Computed values

A Si dangling bond (backed by two Si and one Ge, a centre of the Pb family) with Al in place of the Si near the interface of SiO$_{2}$ on Si$_{0.75}$Ge$_{0.25}$(001) with the in-plane lattice parameter of the Si$_{0.75}$Ge$_{0.25}$ fixed to that of Si (0.9 Å into the Si0.75Ge0.25 from interface 1) was studied in HISS (remark: one site in one model; a hybrid's energy for a metal is a doubtful reference; not checked against measurements), where its passivation reaction energy (negative if exothermic) exchanging atoms with fcc Al and Si (Fermi level at mid-gap of Si0.75Ge0.25) equals -0.13 eV.